Computed values

At the PBEsol level, Co2TiSnO6 (R3, No. 146) shows a mass per unit volume of 5.971 g/cm3, a ⟨dNN⟩ of 1.967 Å, an a of 5.127 Å, a c of 13.94 Å, an average distance d_avg from Ti to the 6 nearest atoms of 1.995 Å and an average distance d_avg from Sn to the 6 nearest atoms of 2.085 Å.
According to PBE, Y2O2BrCl (P4mm, No. 99) has a mass per unit volume of 4.218 g/cm3, a ⟨dNN⟩ of 2.531 Å, an average distance d_avg from Cl to the 18 nearest atoms of 3.691 Å and an average distance d_avg from Br to the 18 nearest atoms of 3.749 Å.
According to PBEsol, ilmenite MgSnO3 has a mass per unit volume of 5.592 g/cm3, a ⟨dNN⟩ of 2.045 Å, an a of 5.279 Å, a c of 14.10 Å and an average distance d_avg from Sn to the 6 nearest atoms of 2.090 Å. As measured, it has a = 5.25, c = 14.09 Å (ilmenite, X-ray diffraction).
At the PBE level, AlGa3P4 (P-43m, No. 215) shows a mass per unit volume of 3.584 g/cm3, a ⟨dNN⟩ of 2.381 Å, an a of 5.505 Å, an average distance d_avg from Ga to the 4 nearest atoms of 2.385 Å and an average distance d_avg from Al to the 4 nearest atoms of 2.378 Å.
At the r²SCAN level, InGa3Al2As2Sb4 (C2) shows a mass per unit volume of 6.206 g/cm3, a ⟨dNN⟩ of 2.717 Å, an a of 7.601 Å, a b-axis length of 22.92 Å, a c of 3.118 Å and a conventional unit cell angle β of 90.08 degrees.
At the PBEsol level, Ni2CuTe4 (Fd-3m, No. 227) shows a mass per unit volume of 7.429 g/cm3, a ⟨dNN⟩ of 2.541 Å, an a of 10.73 Å and an average distance d_avg from Cu to the 4 nearest atoms of 2.529 Å.
At the PBE level, Ag2BrCl (P4/mmm, No. 123) shows a mass per unit volume of 5.847 g/cm3, a ⟨dNN⟩ of 2.850 Å, an average distance d_avg from Br to the 6 nearest atoms of 2.865 Å and an average distance d_avg from Cl to the 6 nearest atoms of 2.865 Å.
According to PBE, Zn4SeS3 (P-43m, No. 215) has a mass per unit volume of 4.317 g/cm3, a ⟨dNN⟩ of 2.380 Å, an a of 5.518 Å, an average distance d_avg from S to the 4 nearest atoms of 2.370 Å and an average distance d_avg from Se to the 4 nearest atoms of 2.450 Å.
According to PBEsol, V2FeCoPd6Ni6 (I-42m) has a mass per unit volume of 10.09 g/cm3, a ⟨dNN⟩ of 2.563 Å, an a of 5.205 Å, a c of 14.67 Å, an average distance d_avg from Fe to the 12 nearest atoms of 2.574 Å and an average distance d_avg from Co to the 12 nearest atoms of 2.570 Å.
According to PBEsol, LiAgNb2N3F3 (C2, No. 5) has a mass per unit volume of 5.151 g/cm3, a ⟨dNN⟩ of 1.939 Å, an a of 9.192 Å, a b-axis length of 5.793 Å, a c of 5.743 Å and a conventional unit cell angle β of 122.6 degrees.
According to PBEsol, InGaAl2S6 (Pm, No. 6) has a mass per unit volume of 3.135 g/cm3, a ⟨dNN⟩ of 2.266 Å, an a of 5.817 Å, a b-axis length of 3.668 Å, a c of 10.70 Å and a conventional unit cell angle β of 90.26 degrees.
At the PBEsol level, In3Ga3Sb5As (Cm, No. 8) shows a mass per unit volume of 5.621 g/cm3, a ⟨dNN⟩ of 2.615 Å, an a of 7.640 Å, a b-axis length of 13.25 Å, a c of 7.656 Å and a conventional unit cell angle β of 109.4 degrees.
At the PBEsol level, ZnNi3TiSiO8 (R3m, No. 160) shows a mass per unit volume of 5.400 g/cm3, a ⟨dNN⟩ of 1.826 Å, an a of 5.785 Å, a c of 14.18 Å, an average distance d_avg from Ni to the 6 nearest atoms of 2.052 Å and an average distance d_avg from Zn to the 6 nearest atoms of 2.080 Å.
At the r²SCAN level, Ag2Mg3Zn (P63/mmc, No. 194) shows a mass per unit volume of 5.165 g/cm3, a ⟨dNN⟩ of 2.704 Å, an a of 5.757 Å, a c of 7.931 Å, an average distance d_avg from Zn to the 6 nearest atoms of 2.619 Å and an average distance d_avg from Mg to the 6 nearest atoms of 2.792 Å.
According to r²SCAN, Al6O (R-3m, No. 166) has a mass per unit volume of 1.966 g/cm3, a ⟨dNN⟩ of 2.120 Å, an a of 7.371 Å, a c of 19.16 Å and a ⟨dNN⟩ for Al of 2.173 Å.
According to PBEsol, AlIn3Ga4As8 (R3m) has a mass per unit volume of 5.237 g/cm3, a ⟨dNN⟩ of 2.485 Å, an a of 8.236 Å, a c of 20.23 Å, an average distance d_avg from In to the 4 nearest atoms of 2.594 Å and an average distance d_avg from Al to the 4 nearest atoms of 2.474 Å.